Computed values

r2SCANh gives CdAsP (I212121) a theoretical direct band gap of 1.87 eV, a calculated density of 5.09 g/cc and a formation energy with respect to competing phases of 31 meV per atom.